Computed values

Compound; Symmetry; Case; Functional; Remark; Result
cubic Mo₃Si; Pm3̄n, no. 223; vacancy-mediated K diffusion, on Mo's site, paired with a vacancy of Mo; RPBE on r2SCAN geometries; not checked against measurements; Eb(solute–vacancy), with Eb > 0 for attraction 2.33 eV
a-InGaZnO (In:Ga:Zn = 3:2:1); -; 24 Ga atoms, defect-free, quenched sample 5; HSE06 on r2SCAN geometries; "such values missed their lab check; a learned potential made the glass"; "absolute gallium-71 quadrupolar coupling C_Q averaged over all gallium atoms 15.0 MHz; mean absolute ⁷¹Ga C_Q of the 17 GaO4 sites 13.5 MHz; mean absolute ⁷¹Ga C_Q of the 5 GaO5 sites 19.7 MHz"
amorphous Al2O3 on bixbyite In2O3(001); -; "added F atom (bonded to 1 Al at 1.73 Å; 1.4 Å into the amorphous Al2O3 from the interface) at an O vacancy with added F (charge +1; 1.4 Å into the amorphous Al2O3 from the interface) in a stack"; r2SCAN ΔSCF on HSE06 geometries; "atoms' shifts narrowly missed their lab check; one small model of the interface"; core-level F 1s binding energy (from the valence band maximum of bixbyite In2O3, calibrated to one measured line) 683.47 eV
hydroxylated (101) face of α-cristobalite SiO₂ with 4.9 OH nm⁻² present as single silanols; -; band of the Ru-C stretch of CH bonded to two C and Ru (one mode per cell) at the reacting site before the step O-Ru(C5H5)* + H2O + H2O → O-Ru(OH)* + CpH + H2O (earlier: RuCp2 binds at O-H and loses Cp as CpH), 1.6 nm² cell; r2SCAN+rVV10; less sure, as it couples to atoms that were held; band composition (share of the assigned motion) 68 %
cubic Y₂O₃; Ia3̄, no. 206; Ruᵢ diffusion, path: the lowest for long-range travel, charge +2; DFT-PBEsol; "a change of spin could lower the barrier; the supercell may bias an open shell's anisotropy; not checked against measurements"; "lowest principal value of the migration dipole tensor, P_saddle − ⟨P_ground⟩ with the ground state averaged over its orientations (positive when it dilates the lattice) -9.0 eV; ΔP2 (ΔP1 ≤ ΔP2 ≤ ΔP3), principal values of the saddle-point elastic dipole minus the orientation-averaged ground-state dipole, positive = expansive 2.1 eV; ΔP_max, largest principal elastic dipole of the transition state after subtracting the orientation-averaged ground-state dipole (positive for dilatation of the crystal) 13.9 eV"
tetragonal (P42/nmc) Hf0.5Zr0.5O2 with Li on 6.25% of the cation sites and compensating vacancies on 4.69% of the O sites; -; stress-free, one quasi-random Hf15Zr15Li2O61 cell; r2SCAN+rVV10; "the tetragonal cell is distorted, and is tetragonal only on average; the cell is held, and may deform if free; nearer to cubic than to tetragonal"; effective frequency of the polar phonons 229 cm⁻¹
upper-layer-shifted PtSSe/SnS₂ bilayer, 7/12 of the long diagonal from AbC CaB, with PtSSe on top ordered Se-Pt-S from the bottom; -; sites lettered from the bottom, anions in capitals, strained to a common lattice, AbC AbC is at 1/3; r2SCAN+rVV10; not checked against measurements; "ΔE relative to AbC AbC stacking 2.61 meV per unit cell; interlayer distance between facing atomic planes 3.161 Å; potential step ΔV (upper minus lower vacuum) -742.3 mV"
[Co(H₂O)₆]²⁺ + C₇H₅N₂⁻ = [Co(C₇H₆N₂)(OH)(H₂O)₃]⁺ + 2 H₂O (aqueous); -; ligand, in any protonation state: benzimidazole; PBE0-D3(BJ)/SMD//B3LYP-D4 with no outer waters; "the same calculation in ωB97M-V/SMD missed its lab check; the method's mean absolute error on like measurements is 10.0 log units"; log10 of the stability constant at 25 °C 10.7
V_N–F pair near the SiO₂/GaN heterointerface on the polar faces; -; 1.3 Å into the GaN from interface 1, the Ga face, (0001), of GaN against SiO2; DFT (r2SCAN); "one site in one model; the defect moves or rebonds away from this site; includes a wider rearrangement of the stack; its rebonding leaves an atom further out short of a bond; not checked against measurements"; F binding energy at fixed charge state q = +2 (free-atom reference, positive = bound) 4.66 eV
zinc-blende SiGe; F-43m; W on Si's site, an ordered alloy, charge 0, spin 1, about Td symmetry, nucleus: Ge with 3 Si at 2.40 Å and 1 W at 2.49 Å, 2.49 Å from the atom with the most spin, mean of 4 alike; r2SCAN on HSE06 geometries; the isotropic part lacks core polarization; "⁷³Ge Fermi contact hyperfine interaction 12.3 MHz; ⁷³Ge anisotropic hf coupling A_aniso (A∥ = A_iso + 2A_aniso) 0.62 MHz"
the reaction Rh(acac)(cod)* → Rh(cyclo[CCH2CH2CHCHCH2CH2CH])(acac)* + H* on Rh(211) precovered with 11.2 B per nm²; -; 1.78 nm² cell, acac: acetylacetonate, cod: 1,5-cyclooctadiene; rev-vdW-DF2; "this method missed its lab check on clean surfaces' barriers; the surface itself rearranges"; activation energy (Ea) relative to the adsorbed reactant state 0.53 eV
short-circuited Pt(110)/HfO₂(001)/Pt(110) capacitor with a monoclinic (P21/c) film; -; 8 cation planes thick, clamped to the polar phase's lattice, twofold axis a along the polar phase's long axis, fcc Pt strained to fit the film, abrupt single-domain model; PBEsol with a finer k-mesh on r2SCAN+rVV10 geometries; "not checked against measurements; the electrode is strained by up to 6.2%; an electrode reconstructed; an electrode reconstructed in the reference capacitor"; change in the capacitor's total energy on going from the polar film to this phase -42 meV per formula unit
monoclinic ZrO₂; -; point defect Pd_Zr, charge +1, spin 1/2, about C1 symmetry, nucleus: Pd with 6 O at 1.94 to 2.11 Å, part of the defect, 2.0 Å from the atom with the most spin; hybrid DFT (HSE06); "transition-metal guests' couplings missed their lab check; a lower, rearranged state exists; the orbital term is left out, and may be large"; Pd-105 anisotropic hf coupling b (A_parallel = a_iso + 2b) 3.82 MHz
NMe3 adsorbed on bare monoclinic HfO2(-111); -; coverage 0.76 per nm², intact; HSE06-D3//r2SCAN+rVV10; -; adsorption energy, defined as E(adsorbate/surface) − E(surface) − E(free adsorbate) -1.52 eV
WSe₂ (2H polytype, P63/mmc) containing 5.0×10²⁰ Br atoms per cm³ on 1.56% of its Se lattice sites; -; bulk layered crystal, periodic array of neutral dopants, at the undoped r2SCAN+rVV10 lattice, no spin-orbit coupling; r2SCAN on r2SCAN+rVV10 geometries; not checked against measurements; impurity scattering potential for electrons (rms matrix element times cell volume) at q = 1.10 Å⁻¹ and 0.02 eV from the conduction band edge 42 eV Å³
bilayer of α-In2Se3-type Al2Se3 (fourfold side down) on α-In2Se3-type Al2Se3 (fourfold side up) in AcBbA CbBaC stacking; -; sites lettered from the bottom, anions in capitals; rev-vdW-DF2; "not checked against measurements; sensitive to the choice of valence shells"; "energy relative to AcBbA BaAcB stacking -4.03 meV per unit cell; interlayer distance between facing atomic planes 3.262 Å"
InP(110) (clean surface); -; "surface In atom (bonded to 3 P, and to O of the adsorbate; 0.5 Å below the adsorbate-free surface's top heavy atom) beside intact adsorbed iPrOH, coverage 0.68 per nm²"; PBEsol ΔSCF on r2SCAN+rVV10 geometries; "its lab check passed, but had no case like this; its calibration, in a metal, may not carry over"; BE(In 3d5/2) relative to E_vac of the surface prior to adsorption (single-line experimental calibration) 449.23 eV
the aqueous cleavage of the Ge-F bond of Ge(OH)3-F by F⁻; -; 3 further explicit waters, etchant at 1 mol/L, associative path; PBE0-D3(BJ)/SMD//B3LYP-D4; this method missed its lab check; "free energy of the pre-reaction complex with respect to the isolated reactants at 25 °C 2.6 kJ/mol; ΔG_TS1 relative to the sum of the isolated reactants (Ge–F bond making, T = 25 °C) 19.9 kJ/mol; ΔG of the adduct intermediate with respect to the separate reactants at 25 °C -13.4 kJ/mol; G(TS2) − G(separated reactants) for the Ge–F bond-breaking step at 25 °C 16.6 kJ/mol; Gibbs free energy of the product complex relative to the separated reactants at 25 °C 3.5 kJ/mol"
adsorbate-free AlAs(110); -; "reaction PH2C(CH3)3(g) → PHC(CH3)3* + H* (dissociative adsorption; PHC(CH3)3 goes to the Al atom and H to the As atom) at two bonded surface atoms (bare Al and bare As), 1.36 nm² cell"; rev-vdW-DF2//r2SCAN+rVV10; r2SCAN+rVV10 missed its lab check on barriers; "Ea (from the adsorbed state) 1.41 eV; TS energy relative to isolated reactants 0.14 eV; activation energy of the backward reaction 0.61 eV"
SrF₂ (111); -; reaction Sr* + 2 F* + 2 Hdmae(g) → Sr vacancy + Sr(dmae)2(g) + 2 HF(g) (dmae = 2-dimethylaminoethoxide) at a top Sr atom (originally bonded to 7 F), 1.29 nm² cell; HSE06-D3(BJ)//r2SCAN+rVV10; r2SCAN+rVV10 missed its lab check on which materials etch; overall ΔE per removed atom 7.25 eV
the gas-phase addition VOCl3 + HI → V(OH)Cl3I; -; -; transition-state theory with Eckart tunneling on CCSD(T)//ωB97X-D3(BJ); "not checked against measurements; may be far slower at low pressure; its basis overbinds saddles with such heavy atoms, so the barrier is probably too low"; "log₁₀ of the rate coefficient in cm³ molecule⁻¹ s⁻¹ at 100 °C in the high-pressure limit -29.1; log₁₀ of the rate coefficient in cm³ molecule⁻¹ s⁻¹ at 200 °C in the high-pressure limit -25.8; log₁₀ of the rate coefficient in cm³ molecule⁻¹ s⁻¹ at 300 °C in the high-pressure limit -23.6; log₁₀ of the rate coefficient in cm³ molecule⁻¹ s⁻¹ at 400 °C in the high-pressure limit -22.0"
amorphous InGaO_x (In/Ga = 1/2); -; Ga atom (bonded to 5 O at 1.84 to 2.21 Å), defect-free, quenched sample 5; DFT (r2SCAN); "such values missed their lab check; a learned potential made the glass"; "nuclear quadrupole coupling constant C_Q of ⁷¹Ga 16.8 MHz; electric field gradient asymmetry parameter 0.77"
LaF₃ (0001); -; ligand transfer F* + BCl3 → Cl* + BFCl2, which hands Cl to a top La atom (originally bonded to 9 F), 1.33 nm² cell; HSE06-D3(BJ)//r2SCAN+rVV10; "r2SCAN+rVV10 missed its lab check on barriers; a more strongly bound state lies off this path"; maximum energy climb along the path through desorption, from any state to a later one 0.58 eV
gaseous MoO2HCl; -; name: chlorohydridodioxomolybdenum; G0W0@ωB97X-D3(BJ)//ωB97X-D3(BJ); not checked against measurements; "EB of occupied level 7 (numbered from the HOMO, degenerate levels grouped) 14.7 eV; EB of occupied level 8 (numbered from the HOMO, degenerate levels grouped) 14.8 eV; EB of occupied level 9 (numbered from the HOMO, degenerate levels grouped) 15.3 eV; EB of occupied level 10 (numbered from the HOMO, degenerate levels grouped) 15.6 eV; EB of occupied level 11 (numbered from the HOMO, degenerate levels grouped) 25.4 eV; EB of occupied level 12 (numbered from the HOMO, degenerate levels grouped) 29.0 eV"
gas-phase ligand exchange Ir(hfac)(CO)2 + Si2H6 → IrH(CO)2 + CF3C(O)CHC(CF3)OSiH2SiH3; -; hfac: hexafluoroacetylacetonate; ωB97M-V//ωB97X-D3(BJ); "not checked against measurements; DFT didn't confirm the whole path; part of the path wasn't followed, so the barrier may be higher"; H(TS) − ΣH(isolated starting reactants) at 298 K for step 1 of 2 on the singlet path 51.4 kJ/mol
near-interface arsenic vacancy in the Al₂O₃/In-terminated InAs(001) stack; -; 2.0 Å into the InAs from interface 1, the upper cation-terminated (001) face of InAs against Al2O3, at a site bonded to 4 In; TASK; "one site in one model; one charge is only metastable; includes a wider rearrangement of the stack; the defect moves or rebonds away from this site; the same calculation in HSE06 missed its lab check"; -1/-2 trap level above the InAs valence band edge 1.84 eV
dangling bond on an In atom bonded to two P and one O, close to the interface of In-terminated InP(001) with HfO₂; -; 1.0 Å into the InP from interface 2, the lower cation-terminated (001) face of InP against HfO2; TASK; "one site in one model; one charge is only metastable; the carrier is trapped on other atoms nearby; the same calculation in HSE06 failed its lab check on Si and SiC"; +1/-1 trap level above the InP valence band edge 1.79 eV
adsorbate-free Ir(111); -; "band of the bend of IrH bonded to 9 Ir (the lower in wavenumber of 2 such; 3 modes per cell) at the reacting site after the step H2 → H* + H* (H2 dissociates at a bond to H), 1.0 nm² cell"; r2SCAN+rVV10; "such values missed their lab check in r2SCAN+rVV10; the product may have lower forms"; "harmonic freq. (intensity-weighted avg.) 400 cm⁻¹; ω_harm (D in place of H) 284 cm⁻¹"
hexagonal La₂O₃; -; point defect Sb_La, charge +1, spin 1/2, about C3v symmetry, nucleus: La with 7 O at 2.34 to 2.66 Å, 3.65 Å from the atom with the most spin, mean of 3 alike; hybrid DFT (HSE06); "this charge is never the stable one; the isotropic part lacks core polarization"; "¹³⁹La isotropic hyperfine coupling constant 7.78 MHz; ¹³⁹La dipolar hyperfine term A_dip (A∥ = A_iso + 2A_dip) 0.88 MHz"
the reaction HCO* → CO* + H* on Al-terminated D023-ZrAl3(110); -; -; harmonic transition-state theory on RPBE//rev-vdW-DF2; the barrier may be too low, as DFT didn't follow the whole path; "lg(k_fwd/s⁻¹) at 200 °C 3.6; lg(k_fwd/s⁻¹) at 300 °C 5.4; lg(k_fwd/s⁻¹) at 400 °C 6.6; common logarithm of the rate constant of the back reaction in s⁻¹ per site, at 300 °C and unit coverages 3.2"
amorphous InZnO_x (In/Zn = 1/1); -; "Zn atom (bonded to 4 O; 3.67 Å from the defect) at an O vacancy holding one H (charge -1; as H on metal; the missing O was bonded to 1 In and 2 Zn; nearest metals Zn at 1.8 Å, In at 2.4 Å, Zn at 2.4 Å, In at 3.4 Å and Zn at 3.7 Å)"; LAK on r2SCAN geometries; "such values missed their lab check; a learned potential made the glass; it may ionize in a larger cell; metals trap two of the electrons, and in HSE06 such forms are almost never as stable as charge +1"; ⁶⁷Zn quadrupole coupling constant (C_Q) 17.6 MHz
Si₂N₂O (amorphous, surface groups per nm²: 1.7 NH₂, 3.4 OH, 3.4 NH); -; "etch step (*O)SiF3 + HF(g) + HF(g) → *OH + HF(g) + SiF4(g) (HF breaking the last Si-O back bond, with a second HF as the proton's relay; once the site has reacted with 2 HF; the site also has a dative bond to *NH2), at the Si that starts bonded to F at 1.64, F at 1.64, F at 1.67, N at 1.75 and O at 1.77 Å, whose 1.77 Å bond breaks, 1.18 nm² cell"; transition-state theory on HSE06-D3(BJ)//r2SCAN+rVV10; "r2SCAN+rVV10 missed its lab check on barriers; a higher saddle may lie on the way; a proton is already shared or passed in the adsorbed state; its edge-sharing tetrahedra may be unusually reactive; one patch of a glass that a learned potential made; one site of one small amorphous model; other bonds change too; the reference surface relaxed to a lower form; the relay never takes the proton; the surface is metastable, as it has a lower form"; "log10 of the rate constant in s⁻¹ for reaction from the adsorbed state at 25 °C -18.5; log10 of the rate constant in s⁻¹ for reaction from the adsorbed state at 250 °C -4.9; log10 of the rate constant in s⁻¹ for reaction from the adsorbed state at 600 °C 2.4"